Computed values

Task: estimate the HSE06 result for copper on a lattice site in α-germanium (at the measured lattice, charge 0, spin 1/2, about Cs symmetry, nucleus: Ge with 4 Ge at 2.45 to 2.48 Å, 3.95 Å from the atom with the most spin, mean of 2 alike) (remark: probably depends on the cell's size; sensitive to the k-mesh; the isotropic part lacks core polarization).
Answer: ⁷³Ge principal hyperfine coupling constant of smallest magnitude -1.82 MHz, intermediate-magnitude principal value of the ⁷³Ge hyperfine tensor -2.03 MHz and ⁷³Ge principal hyperfine coupling constant (largest in magnitude) -5.28 MHz

Q: What does HSE06 give for a chromium substitutional on germanium in argutite (germanium dioxide) (charge -1, spin 3/2, about D2h symmetry, nucleus: Ge with 6 O at 1.84 to 1.92 Å, 2.86 Å from the atom with the most spin, mean of 2 alike) (remark: the isotropic part lacks core polarization)?
A: The ⁷³Ge principal hyperfine coupling constant of smallest magnitude is -6.38 MHz, the intermediate-magnitude principal value of the ⁷³Ge hyperfine tensor is -6.40 MHz and the ⁷³Ge principal hyperfine coupling constant (largest in magnitude) is -6.90 MHz.